Simulation summary

According to hybrid DFT (HSE06), Be on B's site next to Be on B's site in BN (space group F-43m) (charge -1, spin 1/2, about C2v symmetry, nucleus: B with 4 N at 1.49 to 1.58 Å, 1.49 Å from the atom with the most spin, mean of 2 alike) (remark: in a test radical the isotropic part was over 25% off the all-electron value) has an isotropic ¹¹B hyperfine coupling constant of -16.4 MHz and an A_dip(¹¹B) (A∥ = A_iso + 2A_dip) of 1.74 MHz.